DFT results

## Li2HfO3 in C2/c
DFT-HSE06 results
calculated smallest direct band-gap energy E_g,dir: 6.10 eV

## BeGeF4 in P21, #4
DFT-r2SCAN results
calculated smallest direct band-gap energy E_g,dir: 5.65 eV

## RbBr3 in Pnma
DFT-r2SCAN results
calculated smallest direct band-gap energy E_g,dir: 2.54 eV

## Y2CSe in R-3m, #166
DFT-HSE06 results
calculated smallest direct band-gap energy E_g,dir: 0.85 eV

## BiGeAsO6 in R3, #146
DFT-HSE06 results
calculated smallest direct band-gap energy E_g,dir: 4.40 eV
ρ: 6.55 g/cm3
signed distance to the hull of all other phases (positive above): 101 meV atom⁻¹

## RbGeI3 in R3c, #161
DFT-HSE06 results
calculated smallest direct band-gap energy E_g,dir: 1.82 eV
calculated band gap with SOC: 1.71 eV

## BiCs3O4 in Pmmn, #59
r2SCAN+rVV10 results
calculated smallest direct band-gap energy E_g,dir: 2.43 eV

## HgSb2O6 in P-31m, #162
DFT-HSE06 results
calculated smallest direct band-gap energy E_g,dir: 2.99 eV
ρ: 7.50 g/cm3